{"compound": "Ba₂CuP₂O₈", "system": "(001) thin film, t ≈ 13 Å, outermost O atoms replaced with S", "method": "HISS", "magnetization M [μB/atom]": 0.1}
{"compound": "TiCuAl₅", "space_group": "R3m, rhombohedral", "system": "neutral O interstitial, supercell size: 28 atoms, reference: pure elements", "method": "PBEsol", "formation energy [eV]": -3.1}
{"compound": "La₄Zn₃Ga", "space_group": "R3̄m, rhombohedral", "method": "PET-OMat-S (machine-learned potential)", "elastic modulus C44 [GPa]": 17.98, "Poisson's ratio (Voigt–Reuss–Hill average)": 0.299, "vL (polycrystal) [km s⁻¹]": 3.381, "speed of sound (shear waves, polycrystal) [km s⁻¹]": 1.810, "Debye temperature from elastic constants [K]": 201.4}
{"compound": "MoSi2-type Ti2Pd", "space_group": "I4/mmm", "system": "(101) surface, 14.7 Å film", "method": "PBEsol", "work function φ [eV]": 3.4}
{"compound": "Sr₂CdAs₂ (100)", "space_group": "Cmc2₁, orthorhombic", "system": "8.8-Å-thick slab", "method": "HLE16", "valence band maximum below the vacuum level [eV]": 4.3}
{"compound": "MgZnSnO₄", "space_group": "Cm, monoclinic", "method": "r2SCAN", "a-axis length [Å]": 10.53, "b-axis lattice constant [Å]": 6.046, "lattice constant c [Å]": 6.149}
{"compound": "Au₃Sn₄", "system": "(100) thin film, around 8 Å in thickness, indices relative to the ordered structure's axes, outermost Sn exchanged for Bi", "method": "r2SCAN", "density of electronic states g(E) within roughly 0.2 eV on either side of the Fermi level [states/eV per atom]": 0.455}
{"compound": "GaAl2Se3", "space_group": "C2/m", "method": "SevenNet-0+D3(BJ) (machine-learned potential)", "formation energy [eV atom⁻¹]": -0.6}
{"compound": "V₂AgO₆ (110)", "space_group": "P1̄, triclinic", "system": "9.9-Å-thick slab", "method": "HSE06", "calculated band gap [eV]": 1.8}
{"compound": "NbWCo₆", "space_group": "P6̄m2, hexagonal", "method": "BEEF-vdW", "density of electronic states g(E) within roughly 0.4 eV on either side of the Fermi level [states/eV per atom]": 0.924}
{"compound": "ScNi₂Ge₃", "space_group": "Fmmm, orthorhombic", "system": "Co replacing Ni (5-fold site), on 1 of 8 sublattice sites", "method": "r2SCAN", "density of electronic states g(E) within roughly 0.4 eV on either side of the Fermi level [states/eV per atom]": 0.510}
{"compound": "ordered Zr₀.₅Ti₀.₅O₂ (100)", "space_group": "P4̄2₁m, tetragonal", "system": "4.7-Å-thick slab", "method": "HSE06", "valence band maximum below the vacuum level [eV]": 8.8}